Computed values

MnNi5In4 (space group P4/mmm) | PET-OMat-S (machine-learned potential) | incompressibility 117 GPa
cubic perovskite BaMoO3 | r2SCAN | incompressibility 194 GPa
Lu2Ni2O7 (space group Fd-3m) | HSE06 (remark: doubtful: two programs disagree under PBEsol) | incompressibility 223 GPa
FeCo3Ge (space group Cmcm) | SevenNet-l3i5 (machine-learned potential) | incompressibility 217 GPa